When MgH4ZnO4 (space group P2/m) (under biaxial strain of +1.2% in the (100) plane) is calculated with HSE06@PBE, the theoretical Eg^dir is 5.098 eV.
When unstrained InGaO3 (β-Ga2O3 type, C2/m) is measured, the band gap is 3.3 eV (approximate). We ran GW (G₀W₀@PBE) on InGaO3 (space group R-3) (under biaxial strain of +2.4% in the (0001) plane) and found that its theoretical Eg^dir is 2.787 eV.
When LuYAl2O6 (space group Pmma) (Pmma ordered phase, 67% dissimilar pairs) is calculated with HSE06 hybrid DFT (remark: doubtful: it includes the strain energy of another functional's geometry), the energy relative to the ordered Imm2 structure is 0.583 meV per atom.
We ran SevenNet-l3i5 (machine-learned potential) on Ag4TeO5 (space group P-1) (under biaxial strain of +1% in the (010) plane) and found that its volume per atom is 15.1 Å3/atom.